Simulation summary

compound & space group & system & functional & remark & result \\
\hline
layered hexagonal phase of Al$_{0.67}$Sc$_{0.33}$N containing calcium at 2.08% and hafnium at 2.08% of the cation sites, constrained to stay flat & - & zero pressure, one Al$_{30}$Sc$_{16}$HfCaN$_{48}$ SQS & r²SCAN & not checked against measurements & energy relative to the wurtzite phase 80.0 meV per formula unit \\
Cd at the Σ7 (321)[-111] symmetric tilt grain boundary in fcc Al & - & most stable site, one solute atom per 1.19 nm² & r²SCAN & - & shortest Cd-Al distance from the solute 2.87 Å; Bader charge of the Cd solute -0.24 e; Voronoi volume of the Cd solute 20.0 Å³ \\
non-crystalline Al$_2$O$_3$ with 7.2 surface OH groups per square nanometer & - & reaction CH3S* + H* → MeSH at a full inhibitor layer of methanethiol (bound by MeSH + OH* → CH3S* + H2O; 4.5 per nm²), 1.11 nm² periodic slab model & transition-state theory on HSE06-D3(BJ)//r2SCAN+rVV10 & r2SCAN+rVV10 missed its lab check on layers' densities and losses; an unconfirmed saddle; one patch of a glass that a learned potential made; the slab has a lower form; with estimated vibrations & log10 of the net rate per site in s⁻¹, ignoring competing reactions (150 °C) -3.7; log10 of the net rate per site in s⁻¹, ignoring competing reactions (250 °C) 0.3; log10 of the net rate per site in s⁻¹, ignoring competing reactions (350 °C) 2.9; log10 of the net rate per site in s⁻¹, ignoring competing reactions (450 °C) 4.8 \\
amorphous gallium zinc oxide with an atomic Ga:Zn ratio of 5:1 & - & Ga atom (bonded to 5 O and 1 H; to 4 O without the defect; 1.81 Å from the defect) at interstitial H (charge -1; as H on metal; nearest metals Ga at 1.5 Å, Ga at 1.8 Å, Ga at 3.0 Å, Ga at 3.1 Å and Ga at 3.2 Å) & HSE06 on r2SCAN geometries & such values missed their lab check; a learned potential made the glass; usually not the lowest form at this charge & quadrupole coupling C_Q of ⁷¹Ga -11.1 MHz \\
freestanding anatase (I41/amd) TiO$_2$ (100) slab with 8 cation layers & - & 2×1 lateral supercell (A = 72 Å²), top and bottom surfaces each carrying 7 HF & LDA on r2SCAN+rVV10 geometries & not checked against measurements; these methods wrongly put other TiO2 phases below rutile & energy relative to the bulk rutile (P42/mnm) phase and free HF at 0 K -390.1 meV per cation; energy of the crystal that it was cut from relative to the bulk rutile (P42/mnm) phase -35.8 meV per cation \\
amorphous SiO2 with 4.1 OH per nm² & - & reaction [C6H4N3]* + Mo(CO)6 → [C6H4N3]Mo(CO)5* + CO at a full inhibitor layer of benzotriazole (bound by benzotriazole + OH* → C6H4N3* + H2O; 2.1 per nm²), less one molecule per cell,, 1.45 nm² cell, gas at 10 Pa & transition-state theory on r2SCAN+rVV10 & not checked against measurements; from a constrained structure, not a true saddle; one patch of a glass that a learned potential made; the reference layer relaxed to a lower form; the slab has a lower form; with estimated vibrations & log10 of the net rate per site in s⁻¹, ignoring competing reactions (150 °C) -11.0; log10 of the net rate per site in s⁻¹, ignoring competing reactions (250 °C) -8.8; log10 of the net rate per site in s⁻¹, ignoring competing reactions (350 °C) -7.3 \\
gas-phase reaction Sc(iPr)3 → Sc(iPr)2 + iPr & - & - & a collision-limit estimate on ωB97M-V//PBE0-D3(BJ) & not checked against measurements & log10 of an upper bound on the high-pressure rate constant in s⁻¹ (200 °C) -9.8; log10 of an upper bound on the high-pressure rate constant in s⁻¹ (300 °C) -4.6; log10 of an upper bound on the high-pressure rate constant in s⁻¹ (400 °C) -1.0 \\
nonpolar layered hexagonal AlN with its layers kept flat and 41.7% of its cation sites taken by Sc in unbroken chains along c & - & Al$_{28}$Sc$_{20}$N$_{48}$ supercell, cell shape and volume relaxed to zero stress & r²SCAN & not checked against measurements & energy relative to the wurtzite phase 83.8 meV per formula unit \\
elementary step CH$_3$N* → CH$_3$* + N* at the Si/Ti-terminated (0001) surface of Ti$_5$Si$_3$ & - & - & harmonic transition-state theory on optB88-vdW//rev-vdW-DF2 & the same calculation in rev-vdW-DF2 missed its lab check on barriers; the program warned about an electronic state; its magnetic state may differ from rev-vdW-DF2's & log10 of the forward rate constant in s⁻¹ (200 °C) 0.1; log10 of the forward rate constant in s⁻¹ (300 °C) 2.5; log10 of the forward rate constant in s⁻¹ (400 °C) 4.3; log10 of the backward rate constant in s⁻¹ (300 °C, per site at unit coverages) -9.4 \\
Pd$_2$Si & P$\bar{6}$2m & - & RPBE + Boltzmann transport & the same calculation in r2SCAN missed its lab check; the phonons aren't converged & phonon-limited resistivity at 373 K (along a) 34.6 μΩ cm; phonon-limited resistivity at 373 K (along c) 25.3 μΩ cm; phonon-limited resistivity at 373 K (averaged over directions) 30.8 μΩ cm \\
Fe$_3$Al$_2$Si$_4$ & Cmcm & r2SCAN-relaxed structure, a < c < b & r²SCAN & - & ballistic conductance per area (across the (001) plane) 0.0794 ×10¹⁵ S/m²; ballistic conductance per area (across the (100) plane) 0.536 ×10¹⁵ S/m²; ballistic conductance per area (across the (010) plane) 0.0842 ×10¹⁵ S/m²; ballistic conductance per area (across the (110) plane) 0.514 ×10¹⁵ S/m²; ballistic conductance per area (across the (101) plane) 0.505 ×10¹⁵ S/m²; ballistic conductance per area (across the (011) plane) 0.0822 ×10¹⁵ S/m² \\
Cl substituting for Mo at the coincidence interface of tetragonal MoSi2(110) with Ti(0001) & - & 1 solute per 0.71 nm², 4:9 surface unit cell match, twist angle 0.1°, Ti strain 2.8% and 2.5% & r²SCAN & this method missed its lab check; an idealized interface, with no sites tried inside the Ti; the conductor would break within itself first & Rice-Wang change in the work of separation per solute atom (negative if embrittling) (solute on the MoSi2 fracture surface) -2.27 eV; change in the work of separation per area (solute on the MoSi2 fracture surface) -0.51 J/m² \\
Si–O bond cleavage in SiF$_3$-OSi(NH$_2$)$_3$ (silicon oxynitride cluster model) via acid hydrolysis with H$_3$O⁺ in water & - & associative pathway, 3 additional explicit waters, etchant concentration 1 mol/L & ωB97M-V/SMD//B3LYP-D4 & this method missed its lab check & gas-phase electronic part of the Gibbs energy barrier at 25 °C 21.1 kJ/mol; continuum solvation part of the Gibbs energy barrier at 25 °C 18.1 kJ/mol; zero-point part of the Gibbs energy barrier at 25 °C -9.2 kJ/mol; thermal enthalpy part of the Gibbs energy barrier at 25 °C 1.2 kJ/mol; entropic (-TΔS) part of the Gibbs energy barrier at 25 °C -2.5 kJ/mol \\
Si(110):F with one F per top Si & - & etch step (*Si)SiF3 + F(g) → *Si• + SiF4(g) (F• breaking the last Si-Si back bond; once the site has reacted with 2 F2), in-plane supercell area: 1.25 nm2 & r2SCAN+rVV10 & this method missed its lab check on barriers; no saddle was found; semilocal DFT tends to lower or remove radicals' barriers & activation barrier (from the start of the path) 0.00 eV; overall barrier (largest rise from any state to a later one, desorption included) 0.37 eV \\
aqueous hydrolysis of the Si-N bond of Si(OH)$_3$-NHSiH$_3$ (Si3N4 cluster model) assisted by F⁻ & - & 3 extra explicit H2O, [etchant] = 1 M, associative alternative to the lowest pathway found & LC-ωPBE-D3(BJ)/SMD//B3LYP-D4 & this method missed its lab check; ωB97M-V's Si-N barriers are far below those from measured etch rates & Gibbs energy barrier at 25 °C (largest rise from the reactants or any minimum reached first) 90.0 kJ/mol \\
gaseous Se(OH)2 & - & name: dihydroxoselenium & ωB97M-V//ωB97X-D3(BJ) & not checked against measurements; spin-contaminated & anion vertical detachment energy 2.70 eV \\
pristine TiN(100) & - & reaction Si(nPr)Cl3 → SiC3H7Cl2* + Cl* (Si(nPr)Cl3 = trichloro(propyl)silane), 1.16 nm² periodic slab model & optB88-vdW//r2SCAN+rVV10 & r2SCAN+rVV10 missed its lab check on barriers; its electronic state is in doubt & activation barrier (from the adsorbed state) 1.25 eV; transition-state energy (relative to the separated reactants) -0.56 eV \\
C–O bond scission of adsorbed CO to C* and O* on Mo(110) & - & - & r2SCAN+rVV10//rev-vdW-DF2 & not checked against measurements & reaction energy (each species adsorbed separately) -1.88 eV \\
gas-phase ion-pair formation e⁻ + tBu-dad → (CH3)3CNCHCHNC(CH2)(CH3)2⁺ (rearranged) + H⁻ + e⁻ & - & parent molecule: 1,4-di-tert-butyl-1,4-diazabutadiene & r2SCAN-D4//ωB97X-D3(BJ) & not checked against measurements & thermochemical threshold energy at 0 K 8.12 eV \\
N on O's site in amorphous Ga2O3 & - & at an O site originally bonded to Ga at 1.81 Å, Ga at 1.89 Å, Ga at 1.90 Å, Fermi level at the conduction band minimum, against ½N2 and ½O2 & HISS & a learned potential made the glass; not checked against measurements, and a related check on crystals missed; one site in one model & formation energy (charge +1) 6.75 eV; formation energy (charge -1) 3.05 eV \\
a-In–Ga–Zn–O with cation ratio In:Ga:Zn = 1:3:2 & - & Ga atom (neighbours O at 1.82, 1.87 and 1.88 Å; nearest metal Zn at 2.92 Å; 1.76 Å from the defect) with the most spin in its sphere at an O vacancy (charge +1; the missing O was bonded to 3 In and 1 Ga; nearest metals Ga at 1.8 Å, In at 2.4 Å, In at 2.5 Å, In at 2.6 Å and Zn at 3.0 Å) & LAK on r2SCAN geometries & not checked against measurements; a learned potential made the glass; the isotropic part lacks core polarization; this form is never the stable one in HSE06 & isotropic ⁶⁹Ga hyperfine coupling 2076 MHz; principal ⁶⁹Ga hyperfine value (smallest in size) 2006 MHz; principal ⁶⁹Ga hyperfine value (middle in size) 2008 MHz; principal ⁶⁹Ga hyperfine value (largest in size) 2214 MHz \\
tetragonal polymorph of Hf$_{0.5}$Zr$_{0.5}$O$_2$ (P42/nmc) with 12.5% of its cation sites taken by Lu and 12.5% by Ta & - & zero pressure, one Hf$_{12}$Zr$_{12}$Lu$_4$Ta$_4$O$_{64}$ SQS & r2SCAN+rVV10 & - & mean Born effective charge of Lu 3.98 e; mean Born effective charge of Hf 5.33 e; mean Born effective charge of Zr 5.41 e; mean Born effective charge of Ta 6.05 e; mean Born effective charge of O -2.64 e \\
aqueous-phase ligand exchange between [MoO$_2$(OH)$_2$(H$_2$O)] and C$_9$H$_7$NO yielding [MoO$_2$(C$_9$H$_6$NO)(OH)(H$_2$O)] + H$_2$O & - & ligand, in any protonation state: 8-hydroxyquinolinate & PBE0-D3(BJ)/SMD//B3LYP-D4 with no outer waters & not checked against measurements, and ωB97M-V/SMD's mean absolute error on binding constants is 8.1 log units & log10 of the equilibrium constant at 25 °C 5.9 \\
amorphous InGaZnO$_4$ & - & In atom (bonded to 6 O; 3.59 Å from the defect) at an O vacancy (charge 0; the missing O was bonded to 2 Ga and 1 Zn; nearest metals Ga at 1.4 Å, Ga at 1.5 Å, Zn at 2.8 Å, In at 2.9 Å and In at 3.4 Å) & HSE06 on r2SCAN geometries & such values missed their lab check, which had only other elements; a learned potential made the glass; includes a lasting rearrangement of the glass; the sign means little, as η is near 1 & quadrupole coupling C_Q of ¹¹⁵In 182 MHz \\